Simulation summary

Formula, Space group, System, Functional, Remark, Result
orthorhombic MgHg2S3, Cmc2_1, -, r2SCAN+rVV10, -, root mean square displacement (RMSD) of S along the crystallographic a axis at 298 K 0.132 Å; b-axis RMS displacement of S at 298 K 0.132 Å; √⟨u_c²⟩ of S at 298 K 0.135 Å
BiTeI/MoS2 vdW heterojunction, -, -, r2SCAN+rVV10 with HSE06 band edges, -, CBO (BiTeI − MoS2) -1.173 eV
I41md NbAs(001) on P213 RuGe(100), -, -, r2SCAN+rVV10 with HSE06 band edges, this method failed a lab check: a barrier's change between two metals on one substrate, Schottky barrier height for holes 0.19 eV
tetragonal Rb2MnBrCl5, I4mm, -, r2SCAN+U+rVV10, -, antiferromagnetic transition temperature 11 K; T_ord (mean field) 16 K; total magnon bandwidth W_mag 3.4 meV; fastest spin-wave speed 2.5 km/s; minimum magnon velocity v_min 1.2 km/s
C4H2KN3O, P21/c, electrons, HSE06 + spin-orbit coupling, "The electrons are so heavy that they may hop rather than move in bands, which the calculation assumes", thermopower S with 1e+18 carriers/cm³ at 600 K -762 μV/K; thermopower S with 1e+19 carriers/cm³ at 600 K -564 μV/K; thermopower S with 1e+20 carriers/cm³ at 600 K -365 μV/K; thermopower S with 1e+21 carriers/cm³ at 600 K -161 μV/K
Mo/CdZnTe2(001) Schottky contact, -, -, r2SCAN with HSE06 band edges, this method failed a lab check: a barrier's change between two contacts on one III–V crystal; this method failed a lab check: a barrier's change between two nitrides or other such compounds on Si or Ge, Schottky barrier height for holes 0.56 eV
BaHg2Br6, C2/c, -, r2SCAN+rVV10, -, main component Vzz of the EFG tensor at Hg -35.8 ×10²¹ V/m²; η of the EFG at Hg 0.55
Na2CuP, Cmcm, -, HSE06 + spin-orbit coupling, -, intrinsic carrier conc. (T = 600 K) 1.1e+14 cm^-3
rhombohedral Y2MnCo, R3m, -, r2SCAN + spin-orbit coupling, -, orbital contribution to the Mn magnetic moment with spins oriented along the c axis 0.011 μ_B; orbital contribution to the Co magnetic moment with spins oriented along the c axis 0.005 μ_B; local orbital moment on Mn for spin quantisation along the a axis 0.013 μ_B
tetragonal LaAuO, P4/nmm, "nitrogen replacing oxygen (NO), growth conditions most conducive to defect formation", r2SCAN with HSE06 band edges, "further charges may be stable; The perfect crystal gains by a distortion that a defect or a carrier set off in another calculation, so it is probably unstable at 0 K, and these numbers are for the undistorted form", midgap formation energy 0.98 eV
monoclinic BaNi(SO4)2, C2/m, 300 K, r2SCAN+U, -, frequency at 50% cumulative lattice thermal conductivity for 100 nm grains 87 cm⁻¹
Zr5B6, Cmmm, -, DFT-r2SCAN, -, ρλ figure of merit along the worst transport axis 66.6 ×10⁻¹⁶ Ω m²
trigonal ScInVCl6, P-31c, -, r2SCAN + spin-orbit coupling, -, magnetocrystalline anisotropy K -0.0087 MJ/m³
triclinic BaAu(HF2)F4, P-1, -, DFT-r2SCAN, -, magnitude of CQ(Au) 240 MHz; maximum gold nuclear quadrupole resonance (NQR) frequency 125 MHz
SrFe2AsP, I4mm, -, r2SCAN + spin-orbit coupling, -, orbital magnetic moment of iron with spins along [1 −1 0] 0.060 μ_B; orbital contribution to the Fe magnetic moment with spins oriented along the c axis 0.058 μ_B
cubic Co21B6Sb2, Fm-3m, -, DFT-r2SCAN, -, pressure shift rate of the highest-frequency vibrational mode 4.4 cm-1/GPa; mode gamma of the highest-energy phonon 1.61